Computed values

orthorhombic SrLiSb in #62 by HSE06 -> computed minimum direct energy gap 1.20 eV
half-Heusler PbPtHf in #216 by r²SCAN -> computed minimum direct energy gap 1.05 eV
monoclinic ordered Hf0.5Zr0.5O2 in #6 by HSE06 -> computed minimum direct energy gap 5.58 eV
cubic K2GeF6 by HSE06 -> computed minimum direct energy gap 8.73 eV, mass per unit volume 3.04 g/cc; vs observed: density 3.01 g/cm³ (cubic)
monoclinic AuSBr in #14 by HSE06 -> computed minimum direct energy gap 1.64 eV
monoclinic KHPO3F in #4 by HSE06 -> computed minimum direct energy gap 7.59 eV
rhombohedral FeMnLiF6 in #146 by HSE06 -> computed minimum direct energy gap 3.36 eV, mass per unit volume 3.47 g/cc
orthorhombic TiHfCoO5 in #36 by GGA-PBE -> computed minimum direct energy gap 0.83 eV
monoclinic YAgLi2Br6 in #5 by HSE06 -> computed minimum direct energy gap 4.89 eV
orthorhombic OsNaK2O6 in #42 by r²SCAN -> computed minimum direct energy gap 1.33 eV
orthorhombic Zn4LiN3 in #44 by HSE06 -> computed minimum direct energy gap 0.60 eV
Ba4Cd3O4S3 in R3m by HSE06 -> computed minimum direct energy gap 3.02 eV
tetragonal Ra2TlBr5 in #140 by HSE06 -> computed minimum direct energy gap 4.69 eV
orthorhombic La2S3 in #62 by HSE06 -> computed minimum direct energy gap 1.73 eV; vs observed: La2S3 (γ, Th3P4-defect structure, I-43d): optical gap 2.9 eV
Li2FeO3 in C2/m by r²SCAN -> computed minimum direct energy gap 0.78 eV
tetragonal VLaKO4 in #129 by r²SCAN+U -> computed minimum direct energy gap 1.52 eV